1. amorphous 31.6Ta2O5–52.6HfO2–15.8SiO2 (mol%): r2SCAN+rVV10 (remark: a learned potential made the glass) harmonic lattice specific heat CV at 500 K 0.357 J/g·K, harmonic lattice specific heat CV at 600 K 0.371 J/g·K